DFT results

[DFT (PBEsol)] Cs4BaSrCd2As4 [I-42m]: formation energy from the elements = -0.6 eV/atom